| crystal | symmetry | method | remark | mixing energy relative to CdSiAs2 and CdSiN2 in the I-42d structure [meV atom⁻¹] |
|---|---|---|---|---|
| CdSiAsN | I212121 | MS-B86bl | doubtful: it includes the strain energy of another functional's geometry | 165.5 |